## the reactant complex of the gas-phase ligand exchange GeCl2(CH3)2 + Al(CH3)3 → GeCl(CH3)3 + Al(CH3)2Cl, singlet
ωB97X-D3(BJ) results
Al-Cl distance (bond that the reaction forms): 2.56 Å
Al-Cl Mayer bond order (bond that the reaction forms): 0.32

## ordered Mg0.5Zn0.5O in Pmc21, #26, Ru_Mg center, ordered alloy
DFT (r2SCAN) results
remark: the spin is unsure
local moment on the Ru atom (charge 0, in its PAW sphere): 3.14 μB

## ordered Mg0.75Cd0.25Te in P-43m, #215, Au_Cd center, ordered alloy phase, chemical potential of gold set to 0 eV and of cadmium to 0 eV, measured from their elemental values
r2SCAN+rVV10 with HSE06 band edges + a polaron self-interaction correction results
remark: not checked against measurements
formation energy with Fermi level at valence band top (charge 0): 2.01 eV

## amorphous HfO2 with 6.7 OH groups/nm², surface Hf atom (bonded to 6 O; 1.7 Å below the adsorbate-free surface's top heavy atom; one of 3 alike) beside reacted SiH2 (turned into H3OSi (with OH from the slab, on O)), coverage 0.84 × 10¹⁴ cm⁻²
r2SCAN+rVV10 results
remark: one small patch, and a learned potential made the glass; other products may be lower
shortest bond length Hf-O: 2.02 Å
longest bond length Hf-O: 2.37 Å

## 4H-silicon carbide in P63mc, #186, Si-on-C antisite defect neighboring a vanadium atom occupying a Si lattice site, ground-state configuration in each charge state
hybrid DFT (HSE06) results
remark: not checked against measurements
relaxation volume (charge +1, Fermi level at the valence band top): 14.7 Å³
relaxation volume (charge +1, Fermi level at the conduction band bottom): 15.1 Å³
slope of the formation energy with tensile biaxial strain in the (001) plane (charge +1, Fermi level at the valence band top): -555 meV/%
slope of the formation energy with tensile strain under uniaxial stress along [100] (charge +1, Fermi level at the valence band top): -220 meV/%

## hydroxylated hexagonal La2O3(0001) with a surface OH concentration of 10.0 × 10¹⁴ cm⁻², N atom (in C4H13N2OTi; bonded to 2 C and Ti; one of 2 alike) of the adsorbed product of the step O-Ti(NMe2)3* + H2O → O-Ti(NMe2)2(OH)* + HNMe2 (earlier: Ti(NMe2)4 binds at O-H and loses NMe2 as HNMe2), coverage 0.83 × 10¹⁴ cm⁻²
PBEsol ΔSCF on r2SCAN+rVV10 geometries results
remark: not checked against measurements; one of several forms of this termination; the surface is metastable, as it has a lower form; the product may have lower forms; a little less sure, as it converged slowly
core-level N 1s binding-energy shift (relative to N bonded to 2 C and Ti in gaseous Ti(NMe2)4): -1.58 eV

## 2H-molybdenum diselenide, Co_i center
DD-RSH-CAM results
remark: a lower state may be missing; less sure for a partly filled d or f shell; this method missed its lab check
transition level above valence band (+2/+1): 0.65 eV
transition level below conduction band (+2/+1): 0.73 eV

## Ni2Al3 in P-3m1, #164, vacancy-mediated migration of Cu, occupying the Al lattice site, associated with a missing Al atom
optB86b-vdW on r2SCAN geometries results
remark: the same calculation in r2SCAN missed its lab check
activation energy of diffusion at a fixed vacancy concentration: 0.96 eV